GGA-PBE predicts that a neutral calcium vacancy in C15 Ir<sub>2</sub>Ca (supercell of 24 atoms) has a near-Fermi-level density of states (DOS, window half-width ≈ 0.4 eV) of 0.924 states/eV per atom.
GGA-PBEsol predicts that TiCeS<sub>2</sub>(11-20) (R-3m, #166) (3.7 Å thin film) has a mean nearest-neighbour (NN) spacing of 2.440 angstrom, a geometric slab thickness excluding atomic radii of 2.235 angstrom and a shortest interatomic distance of 2.348 angstrom.
r²SCAN gives c-Si(001) (hydrogen-terminated film, 6.8 Å thick) an ionization energy of 5.47 eV.
r²SCAN+rVV10 predicts that a sheet of 2H-WSSe (3-layer) has a cleavage energy of 0.44 J m⁻².
LDA predicts that TaN (P-62m) has a near-Fermi-level density of states (DOS, window half-width ≈ 0.2 eV) of 0.102 states/eV per atom.
GGA-PBEsol gives TaNbPN (P1) a ΔE<sub>f</sub> of -0.85 eV per atom.
HSE06@PBE gives a sheet of WTeSe (C2/m, #12) (layer number N = 1) a calculated direct band gap of 1.883 eV.
GFN1-xTB (tight binding) gives GeCSi<sub>4</sub> (P-1, #2) a cell volume per atom of 18.2 Å³ per atom.
SevenNet-l3i5 (machine-learned potential) predicts that the (001) surface of V4GaS8 (F-43m) (9.6 Å film) has a surface energy σ of 0.28 J m⁻².
PET-MAD-S 1.6 (machine-learned potential) predicts that CdZn<sub>4</sub>S<sub>4</sub>Se (Cm, #8) has a bulk modulus K of 69 GPa.
PET-OMat-S (machine-learned potential) predicts that a neutral tellurium vacancy (next to 3 Mo) in MoWS<sub>2</sub>Te<sub>2</sub> (P3m1, #156) (24-atom cell, μ<sub>i</sub> = μ<sub>i</sub>(pure element)) (remark: doubtful: it includes the strain energy of another functional's geometry) has a defect formation energy of 1.94 eV.
LDA gives ScSbSeTe2 (R3m) a harmonic average of the effective mass of holes over crystal directions of 0.223 m0, a shear modulus (VRH average) of 24.53 GPa, a Hill-averaged Young's modulus of 60.99 GPa, a C<sub>11</sub> of 83.16 GPa and a C<sub>12</sub> of 26.71 GPa.
GGA-PBE gives NbYO<sub>4</sub>(001) (P2<sub>1</sub>, #4) (10.6 Å thin film) (remark: doubtful: it includes the strain energy of another functional's geometry) a surface energy σ of 1.69 J m⁻².
GGA-PBEsol predicts that gallium incorporated on the silicon sublattice in SnHf<sub>2</sub>SiO<sub>8</sub> (I-4m2, #119) (1 out of 4) has a net μ<sub>spin</sub> per cell of 0.939 μB and a largest local magnetic moment (spin contribution) of 0.101 μB.
MS2 gives AuPd<sub>3</sub> (Fm-3m, #225) (remark: doubtful: it includes the strain energy of another functional's geometry) an enthalpy of mixing ΔH<sub>mix</sub> with respect to pure Im-3m gold and Im-3m palladium of -35.21 meV atom⁻¹.
GGA-PBE predicts that ScInAlN3 (P3m1) has a cell volume per atom of 11.0 Å³ per atom.